Simulation summary

When gaseous W(CO)5(PMe3)⁺ (doublet, cation of: pentacarbonyl(trimethylphosphine)tungsten) is calculated with ωB97X-D3(BJ), the highest Hirshfeld spin population on one carbonyl ligand is 0.12 and the PMe3 Hirshfeld spin population is 0.05. We ran ωB97X-D3(BJ) on gaseous Cr(CO)4(PH3)⁻ (doublet, anion of: tetracarbonyl(phosphine)chromium) and found that its highest Hirshfeld spin population on one carbonyl ligand is 0.22 and its net spin on coordinated PH₃ by Hirshfeld partitioning is 0.09.